DFT results

compound & space group & system & functional & result \\
\hline
monoclinic C8H18As2O4 & #12 & - & r2SCAN+rVV10 & volume 10 Å³ per atom \\
orthorhombic CoMo5Pd3Pt & #25 & - & DFT (PBEsol) & volume 14 Å³ per atom \\
tetragonal GeInSrZn2 & #107 & at the lattice parameters of SrMg2InGe & r2SCAN meta-GGA & mean distance to the nearest neighbour 2.902 Å; mean distance from the Zn site to its 8 nearest neighbours 3.006 Å \\
Cs4MgCdGe2 & C2/m & - & DFT (PBEsol) & volume 40 Å³ per atom \\
hexagonal CSV2 & #194 & - & r2SCAN meta-GGA & elastic constant C33 346.8 GPa; elastic constant C44 131.6 GPa; Poisson's ratio (Hill average) 0.265; longitudinal speed of sound in a polycrystal 8.110 km/s; transverse speed of sound in a polycrystal 4.583 km/s; elastic Debye temperature 677.4 K \\
tetragonal Ta5Zn3 & #140 & - & PET-MAD-S 1.6 (machine-learned potential) & formation energy 0.0 eV per atom \\
monoclinic AgNiRu6 & #10 & - & MACE-MPA-0 (machine-learned potential) & formation energy 0.2 eV per atom \\
trigonal ordered Ga0.625Al0.375Te0.125Se0.875 & #156 & - & r2SCAN+D3(BJ) & mean electron effective mass 0.52 electron masses \\